WMoS4, 2D sheet, under an in-plane biaxial strain of +2.25% by PBE → elastic strain energy 14.57 meV/atom, avg. in-plane σ2D (tension > 0) 3.490 N/m
CaCu5 [P6/mmm], +1.5% biaxial strain in the (0001) plane, other dimensions held by r²SCAN (remark: doubtful) → elastic strain energy 3.343 meV/atom
NiCu4 [C2/m], (001) plane strained biaxially by -3% by PET-OMAD-S (machine-learned potential) → elastic strain energy 14.05 meV/atom, average in-plane normal stress (+ tensile, − compressive) -7.401 GPa
Ag4Cu3Al [Pmm2], (100) plane strained biaxially by +2% by CHGNet 0.3.0 (machine-learned potential) → elastic strain energy 4.390 meV/atom, average in-plane normal stress (+ tensile, − compressive) 2.339 GPa
C [Fd-3m], +0.75% biaxial strain in the (111) plane by PBE+D4 → elastic strain energy 2.464 meV/atom, average in-plane normal stress (+ tensile, − compressive) 9.132 GPa
CdSb-type ZnSb, [100] axis strained by +2%, remaining dimensions unchanged by PBEsol → elastic strain energy 2.729 meV/atom, applied uniaxial stress (σ > 0 for tension) 1.789 GPa
NbMo3S8 [Imm2], -0.8% uniaxial strain along [100] by LDA → elastic strain energy 0.775 meV/atom, applied uniaxial stress (σ > 0 for tension) -1.761 GPa
SrAl6HfO12 [C2], +1.5% biaxial strain in the (001) plane, other dimensions held by SevenNet-l3i5+D3(BJ) (machine-learned potential) → elastic strain energy 2.075 meV/atom, average in-plane normal stress (+ tensile, − compressive) 1.677 GPa
Au5Cu3Sn8 [C2/m], under biaxial strain of +1.5% in the (001) plane, other dimensions fixed by MACE-MPA-0 (machine-learned potential) → elastic strain energy 4.568 meV/atom, average in-plane normal stress (+ tensile, − compressive) 2.103 GPa
Ru4Ge3Si [R3], (0001) plane strained biaxially by +2% by PBEsol → elastic strain energy 13.09 meV/atom, average in-plane normal stress (+ tensile, − compressive) 7.766 GPa
monoclinic HfO2, [010] axis strained uniaxially by -1% by PBE → elastic strain energy 0.975 meV/atom, applied uniaxial stress (σ > 0 for tension) -2.502 GPa
tetragonal PbTiO3, under biaxial strain of +2.4% in the (001) plane, other dimensions fixed by PBEsol → elastic strain energy 13.87 meV/atom, average in-plane normal stress (+ tensile, − compressive) 7.313 GPa